At the BEEF-vdW level, Ge₂Si₂VW (space group No. 8) shows a mean density of states in a window of roughly ±0.2 eV centred on E_F of 0.357 states/eV per atom. At the rVV10 level, ZrMo2O8 (space group C2/m) (+2.25% shear strain between [100] and [010]) shows a total energy per atom referenced to zero strain of 0.956 meV per atom and a shear stress τ of 0.897 GPa.